{"compound": "o-HfO₂", "space_group": "#29", "system": "Ti-on-Hf substitution (Ti_Hf), lowest-energy configuration for each charge state", "method": "DD-r2SCAN", "remark": "not checked against measurements", "Ω_rel for q = -1 with EF at the valence-band maximum [Å^3]": -1.0, "relaxation volume for q = -1, EF at the CBM [Å^3]": -2.8}
{"compound": "carbon at the (001) twist boundary (Σ5) of fcc rhodium", "system": "interstitial impurity, 2.77 impurity atoms per nm²", "method": "PBEsol + Landauer transport", "remark": "the same calculation in r2SCAN missed its lab check on pure metals' clean boundaries; may not be converged", "ΔRA relative to the clean boundary [fΩ m²]": 0.049, "resistance-area product [fΩ m²]": 0.471, "mean electron reflection probability [%]": 52.6, "G/A (Landauer) [×10¹⁵ S/m²]": 1.118}
{"compound": "NH₂/NH-terminated β-Si₃N₄(0001) (6.0 NH₂ nm⁻², 6.0 NH nm⁻²)", "system": "band of the antisymmetric C-H stretch of CH3 bonded to Si (4 modes per cell) at the reacting site after the step N-H* + SiMe2(NMe2)2 → N-SiMe2(NMe2)* + HNMe2, supercell cross-section 1.5 nm²", "method": "DFT (PBEsol)", "remark": "such values missed their lab check in r2SCAN+rVV10; the product may have lower forms", "harmonic band position averaged over modes with intensities as weights [cm^-1]": 3029}
{"compound": "interstitial O in amorphous InGaZnO4", "system": "at a site where it rests at charge 0 as a peroxide ion, with O bonded to Ga at 1.98 Å, Zn at 2.23 Å, In at 2.25 Å, and O bonded to Ga at 1.97 Å, Zn at 2.43 Å", "method": "HISS", "remark": "a learned potential made the glass; not checked against measurements, and a related check on crystals missed; one site in one model", "(0/-2) thermodynamic transition level below the conduction band edge [eV]": 1.79, "(0/-2) thermodynamic transition level above the valence band edge [eV]": 1.60}
{"compound": "third transition state in the aqueous cleavage of the Si-Si bond of SiH(SiH3)(OH)-SiH3 (a cluster model of silicon) by HF2⁻", "system": "3 further explicit waters, etchant at 1 mol/L, associative path; at this point: 2 H transfers", "method": "ωB97M-V/SMD//B3LYP-D4", "intrinsic atomic orbital (IAO) charge on the Si center [e]": 1.27, "IAO charge on the leaving Si [e]": -0.16}
{"compound": "wurtzite BeO", "space_group": "P63mc", "system": "vacancy of Be next to interstitial H, charge -1, atom: O with 3 Be at 1.56 to 1.57 Å, 1.8 Å from the defect", "method": "HSE06 ΔSCF on r2SCAN geometries", "remark": "such values missed their lab check", "O 1s core-electron binding energy shift (ΔCEBE) relative to the pristine lattice [eV]": -2.01}
{"compound": "decomposition of *HCOOH to *HCO and *OH on CO-modified Ru(0001) (CO coverage 9.8 nm⁻²)", "system": "cell cross-section 1.02 nm^2", "method": "r2SCAN+rVV10//rev-vdW-DF2", "remark": "the same calculation in rev-vdW-DF2 missed its lab check on clean surfaces' barriers; the barrier may be too high, as the path starts above the reactants' lowest state; any barrier to entering the layer is left out", "transition-state energy relative to the gas-phase reactant [eV]": -0.35}
{"compound": "gas-phase reaction PbBr2 → PbBr + Br", "method": "a collision-limit estimate on ωB97M-V//PBE0-D3(BJ)", "remark": "not checked against measurements; spin-orbit coupling is treated only roughly", "upper limit of log10 k∞ (k∞ in s⁻¹) at 200 °C": -13.4, "upper limit of log10 k∞ (k∞ in s⁻¹) at 300 °C": -8.4, "upper limit of log10 k∞ (k∞ in s⁻¹) at 400 °C": -4.8}
{"compound": "a-SiO₂ slab with 4.1 surface OH per nm²", "system": "reaction O-H* + RuCpEt(CO)2 → O-RuEt(CO)2* + CpH (RuCpEt(CO)2 = dicarbonyl(cyclopentadienyl)(ethyl)ruthenium), simulation cell cross-section 1.45 nm²", "method": "rev-vdW-DF2//r2SCAN+rVV10", "remark": "r2SCAN+rVV10 missed its lab check on barriers; one patch of a glass that a learned potential made; the adsorbed and transition states count from slightly different forms of the surface; the reference surface relaxed to a lower form; the slab has a lower form", "ETS − EIS, with the adsorbed state as initial state (IS) [eV]": 1.40}
{"compound": "β-Ga2O3", "space_group": "C2/m", "system": "F on O's site next to a vacancy of Ga, charge -2, on the Ga site with 4 O at 1.84 to 1.87 Å, the Ga site with 4 O at 1.84 to 1.87 Å, the Ga site with 4 O at 1.84 to 1.87 Å and the O site with 3 Ga at 1.84 to 1.94 Å, atom: O with 3 Ga at 1.89 to 1.94 Å, 2.0 Å from the defect", "method": "HSE06 ΔSCF on r2SCAN geometries", "remark": "such values missed their lab check", "O 1s XPS chemical shift vs. the equivalent site in the defect-free crystal [eV]": -1.86, "O 1s XPS chemical shift vs. the mean of all oxygen sites in the defect-free crystal [eV]": -1.76}
{"compound": "Si", "system": "Zn-F pair (Zn_Si–Fᵢ), charge +1, spin 1, about Cs symmetry, nucleus: Si with 3 Si at 2.32 to 2.34 Å and 1 Zn at 2.42 Å, 4.2 Å from the atom with the most spin, mean of 2 alike", "method": "DD-PBE0 on HSE06 geometries", "remark": "the ground state is unsure; not fully relaxed; sensitive to the k-mesh", "spin density integrated over the atom's Voronoi cell [electrons]": 0.196}
{"compound": "CH₃CHCHC adsorbed on the Ir(211) surface", "method": "rev-vdW-DF2", "remark": "this method missed its lab check", "E_f (vs. CH₄(g), H₂(g)) [eV]": 2.42}
{"compound": "4H-SiC", "space_group": "#186", "system": "Al-C pair (Al_Si–C_Si), 4H polytype, charge -1, C1 symmetry, local vibrational mode: the 3rd highest of 3, mostly of atoms other than the defect's C, in a phonon gap", "method": "HSE06 at r2SCAN's lattice", "remark": "its lab check passed, but had no case like this", "harmonic wavenumber ν̃ [cm^-1]": 698}
{"compound": "CH3OH adsorbed on Si-terminated TaSi2(10-12)", "method": "detailed balance with unit sticking on r2SCAN+rVV10//rev-vdW-DF2", "remark": "the same calculation in rev-vdW-DF2 missed its lab check on binding energies", "log10 of the thermal desorption rate constant k_des in s⁻¹ at 200 °C": 9.9, "log10 of the thermal desorption rate constant k_des in s⁻¹ at 300 °C": 11.0, "log10 of the thermal desorption rate constant k_des in s⁻¹ at 400 °C": 11.7}
{"compound": "amorphous phase of In-Ga-Zn-O with 2:1:1 cation stoichiometry", "system": "Zn atom (neighbours O at 1.86, 1.87 and 1.89 Å; nearest metal Zn at 3.18 Å; 2.5 Å from the defect) at interstitial H (charge +1; as a hydroxyl; nearest metals Zn at 2.5 Å, In at 2.6 Å, In at 2.7 Å, In at 2.9 Å and In at 3.2 Å)", "method": "LAK on r2SCAN geometries", "remark": "such values missed their lab check; a learned potential made the glass", "⁶⁷Zn C_Q [MHz]": 52.3, "quadrupolar asymmetry": 0.11}
{"compound": "the reaction 3 MoH2Cp2(g) + SiCl4(g) + 8 H2(g) → Mo3Si(s) + 3 CpH(g) + 15/2 C2H4(g) + 4 HCl(g)", "method": "CCSD(T) with measured sublimation enthalpies and rev-vdW-DF2's formation energy of the solid", "reaction enthalpy at 298 K [eV]": 1.22}
{"compound": "gaseous Zr(NMe2)2", "system": "name: bis(dimethylamido)zirconium", "method": "ωB97M-V without VV10//ωB97X-D3(BJ)", "remark": "not checked against measurements; a ground state's spin is unsure; spin-contaminated", "mean electronic polarisability at zero frequency [Å^3]": 23.5}
{"compound": "In cluster with 5 atoms on W(110)", "system": "most favorable adsorption geometry found, cluster unreacted with the surface", "method": "r2SCAN+rVV10", "remark": "this method missed its lab check", "binding energy per atom relative to isolated adatoms (positive = bound) [eV]": 0.24, "adatom detachment energy (one atom, final state an isolated adatom) [eV]": 0.30, "per-atom atomization energy of the supported cluster, to free atoms and the bare surface [eV]": 3.58, "E_3 + E_2 − EN (adsorbed clusters, N the total number of atoms) [eV]": 0.48}
{"compound": "the gas-phase reaction InMe2Cl + NH3 → InMe2(NH2) + HCl", "method": "ωB97M-V//PBE0-D3(BJ)", "remark": "not checked against measurements", "reaction enthalpy change, ΔH_rxn (298 K) [kJ/mol]": 117.6, "Gibbs free energy of reaction at 298 K and 1 bar [kJ/mol]": 116, "Gibbs free energy of reaction at 500 K and 1 bar [kJ/mol]": 115, "Gibbs free energy of reaction at 700 K and 1 bar [kJ/mol]": 114}
{"compound": "adsorbed HCl on rutile TiO₂(110) after chlorination to 2.6 terminal plus 2.6 bridging Cl per nm²", "system": "0.87 intact molecules per nm²", "method": "rev-vdW-DF2//r2SCAN+rVV10", "remark": "not checked against measurements; depends on the slab's thickness", "adsorption energy, negative when adsorption is favourable [eV]": -0.56}
{"compound": "gaseous SbFBr2", "system": "name: dibromofluoroantimony", "method": "PBE0-D3(BJ)//ωB97X-D3(BJ)", "remark": "not checked against measurements", "vertical IE [eV]": 10.23, "adiabatic ionization energy [eV]": 9.97, "EA_v [eV]": 0.59, "electron affinity (adiabatic) [eV]": 1.91, "vertical detachment energy of the anion [eV]": 3.52}
{"compound": "gas-phase bond fission of SiH₂Cl yielding SiH₂ + Cl", "method": "ωB97M-V//ωB97X-D3(BJ)", "remark": "not checked against measurements", "BDE(0 K) [eV]": 3.60}
{"compound": "reaction 13 Al(CH3CH(CH2)CH3)3(g) + 9/2 [Cu(Me-amd)]2(g) → Cu9Al4(s) + 9 Al(CH3CH(CH2)CH3)2(Me-amd)(g) + 21 CH3C(CH2)CH3(g) + 21/2 H2(g)", "system": "Me-amd: N,N'-dimethylacetamidinate", "method": "rev-vdW-DF2", "remark": "this method missed its lab check, putting depositions too far uphill", "ΔE_elec of reaction [eV]": -6.20, "reaction free energy at 200 °C with each gas at 1 bar [eV]": -25.49, "reaction free energy at 300 °C with each gas at 1 bar [eV]": -28.90, "reaction free energy at 400 °C with each gas at 1 bar [eV]": -32.34}
{"compound": "O vacancy occupied by two H in amorphous In-Ga-Zn oxide with In:Ga:Zn = 5:1:6", "system": "mean value over the sites", "method": "DD-PBE0", "remark": "a learned potential made the glass; not checked against measurements; some of its traps are shallow in r2SCAN, and may ionise in a larger cell", "(+2/0) thermodynamic transition level below the conduction band edge [eV]": -0.49, "thermodynamic transition level ε(+2/0) measured downwards from the CBM, after any downhill hop in each charge state [eV]": -0.43}
{"compound": "free-standing α-Al₂O₃(0001) slab (corundum, R3̄c) with 5 cation layers", "system": "indexed with a = 4.8 Å, b = 4.8 Å, c = 13.0 Å, no adsorbates", "method": "HSE06 on r2SCAN+rVV10 geometries", "remark": "not checked against measurements; the k-mesh can miss a band edge", "VBM depth below the mean vacuum level of the two faces [eV]": 7.33, "depth of the conduction band minimum below the vacuum level, averaged over both faces [eV]": 1.17, "calculated energy band gap (counting any surface states) [eV]": 6.16}
{"compound": "*N₂H₄ → *NH₂NH + *H on NH*-precovered Mo(110), 12.5 NH* nm⁻²", "system": "surface cell area 1.12 nm²", "method": "harmonic transition-state theory on rev-vdW-DF2", "remark": "this method missed its lab check on clean surfaces' barriers; the barrier may be too high, as the path starts above the reactants' lowest state; any barrier to entering the layer is left out", "decadic logarithm of the reactive sticking coefficient at 300 °C in the absence of blocking by the layer": -5.7}
{"compound": "aqueous cleavage of the Si-Si bond of SiH3-SiH3 (a cluster model of silicon) by water", "system": "neat H₂O, direct path not via an adduct, 3 added explicit H₂O", "method": "DLPNO-CCSD(T)/CBS//B3LYP-D4 plus ωB97M-V/SMD solvation", "remark": "this method missed its lab check", "complexation free energy at 25 °C (reactant complex minus separated reactants) [kJ/mol]": 19.9, "Gibbs energy of the first transition state relative to the separated reactants (Si-O forms, Si-Si breaks and 2 H transfers, 25 °C) [kJ/mol]": 149.2, "Gibbs free energy change from the separated reactants to the bond-cleaved intermediate bearing a new group on the central atom at 25 °C [kJ/mol]": 120.5, "product-complex free energy at 25 °C, referenced to the free reactants [kJ/mol]": -50.8}
{"compound": "B2 adsorbed on Al-terminated θ-CuAl2(001)", "method": "r2SCAN+rVV10//rev-vdW-DF2", "remark": "the same calculation in rev-vdW-DF2 missed its lab check", "E_f (vs. BH₃(g), H₂(g)) [eV]": -0.82}
{"compound": "gas-phase DEA channel Mo(CO)₂(NH₃) + e⁻ → Mo(CO)₂⁻ + NH₃", "method": "ωB97M-V//ωB97X-D3(BJ)", "remark": "not checked against measurements; a ground state's spin is unsure", "thermochemical threshold Eth(0 K) [eV]": 0.13}
{"compound": "hydrogen-free silicon oxycarbide glass with 9 atomic percent carbon (simulated as Si₄₂C₁₀O₆₄)", "system": "reaction Si-C + NH3 → Si-NH2 + H-C of one molecule with one Si-C bond, at one bond of length 2.05 Å chosen for a low saddle-point energy, nearest neighbours 2 O and 2 C for the attacked Si and 4 Si for the leaving C (at 100°, 101° and 113° relative to the bond)", "method": "r2SCAN+rVV10", "remark": "not checked against measurements; the glass is a bond-switching model", "ΔE(free molecule + empty glass → pre-reaction complex) [eV]": -0.71}
{"compound": "gas-phase dissociative electron attachment e⁻ + Sn(OMe)3 → Sn(OMe)2⁻ + OCH3", "method": "PBE0-D3(BJ)//ωB97X-D3(BJ)", "remark": "not checked against measurements", "thermochemical threshold Eth(0 K) [eV]": 0.40}
{"compound": "gas-phase dissociative electron attachment e⁻ + AuMe(CNMe) → AuMe⁻ + CNMe", "system": "CNMe: methyl isocyanide", "method": "PBE0-D3(BJ)//ωB97X-D3(BJ)", "remark": "not checked against measurements", "thermochemical threshold Eth(0 K) [eV]": 1.32}